Compound & Case & Functional & Remark & Result \\
\hline
Sb_4 on TiN(111):NH, with NH in all sites of the next N layer & lowest form found, unreacted with the surface & r²SCAN+rVV10 & this method missed its lab check; the intact adatom is only metastable; an idealized termination & energy gain per atom on clustering of isolated adatoms (positive if clustering is favourable) 1.88 eV; reaction energy for cluster(N) → cluster(N−1) + isolated adatom, all adsorbed 2.89 eV \\
Sn_5/4H-SiC(0001) with each topmost Si atom capped by one H & lowest form found, unreacted with the surface & PBEsol & the same calculation in r2SCAN+rVV10 missed its lab check & energy gain per atom on clustering of isolated adatoms (positive if clustering is favourable) 2.25 eV; reaction energy for cluster(N) → cluster(N−1) + isolated adatom, all adsorbed 3.04 eV; E$_{frag}$ (3 + 2 atoms, fragments adsorbed) 4.43 eV \\
cluster of 3 Mg atoms on Si(111) with each top Si atom bonded to one CH$_3$ & lowest form found, unreacted with the surface & r²SCAN+rVV10 & this method missed its lab check & energy gain per atom on clustering of isolated adatoms (positive if clustering is favourable) 0.22 eV; reaction energy for cluster(N) → cluster(N−1) + isolated adatom, all adsorbed 0.52 eV; formation energy per metal atom (reference: bulk metal) 1.48 eV; E$_b$ = (E$_{slab}$ + n E$_{atom}$ − E$_{cluster}$/slab)/n 0.34 eV \\
adsorbed tin cluster of 3 atoms on single-layer MoSe$_2$ & lowest form found, unreacted with the surface & r²SCAN+rVV10 & this method missed its lab check & energy gain per atom on clustering of isolated adatoms (positive if clustering is favourable) 1.15 eV; reaction energy for cluster(N) → cluster(N−1) + isolated adatom, all adsorbed 1.86 eV; E$_b$ = (E$_{slab}$ + n E$_{atom}$ − E$_{cluster}$/slab)/n 2.26 eV \\
4-atom Pd cluster on the Pt(111) surface & lowest form found, unreacted with the surface & PBEsol & the same calculation in r2SCAN+rVV10 missed its lab check & energy gain per atom on clustering of isolated adatoms (positive if clustering is favourable) 0.25 eV; reaction energy for cluster(N) → cluster(N−1) + isolated adatom, all adsorbed 0.40 eV; formation energy per metal atom (reference: bulk metal) 0.53 eV; E$_b$ = (E$_{slab}$ + n E$_{atom}$ − E$_{cluster}$/slab)/n 3.92 eV; E$_{frag}$ (2 + 2 atoms, fragments adsorbed) 0.61 eV \\
Mn_3 on clean Ta-terminated θ-TaN(0001) & lowest form found, unreacted with the surface & r²SCAN+rVV10 & this method missed its lab check; the program warned about an electronic state; the slab's magnetism may be an artefact & energy gain per atom on clustering of isolated adatoms (positive if clustering is favourable) 0.04 eV; reaction energy for cluster(N) → cluster(N−1) + isolated adatom, all adsorbed 0.72 eV; E$_b$ = (E$_{slab}$ + n E$_{atom}$ − E$_{cluster}$/slab)/n 3.65 eV \\
2-atom niobium nucleus on the clean AlN(10-10) surface & lowest form found, unreacted with the surface & r²SCAN+rVV10 & this method missed its lab check & energy gain per atom on clustering of isolated adatoms (positive if clustering is favourable) 0.61 eV; reaction energy for cluster(N) → cluster(N−1) + isolated adatom, all adsorbed 1.21 eV; formation energy per metal atom (reference: bulk metal) 2.42 eV; E$_b$ = (E$_{slab}$ + n E$_{atom}$ − E$_{cluster}$/slab)/n 4.34 eV \\
a 3-atom Pt cluster on Mo(110), with half a layer of O in threefold hollows (2×1) & lowest form found, including any reaction with the surface & PBEsol & the same calculation in r2SCAN+rVV10 missed its lab check; may include a change of the surface itself; it reacts with the surface, and a lower structure may well be missing & energy gain per atom on clustering of isolated adatoms (positive if clustering is favourable) 0.42 eV \\